DFT results

| Crystal | Space group | Case | Theory | Remark | Nearest-neighbor Mo-Se distance (charge state -2) [Å] | Nearest-neighbor Mo-Se distance (charge state -3) [Å] |
|---|---|---|---|---|---|---|
| cristobalite-like germanium diselenide | I-42d | Mo_{i} | r²SCAN+rVV10 | this charge state isn't settled | 2.45 | 2.49 |